Calculated properties

Within PET-OMat-S (machine-learned potential), a (11-20) slab of TiP (P6_3/mmc) (t_film = 5.2 Å) is found to have a surface energy of 1.65 J/m2.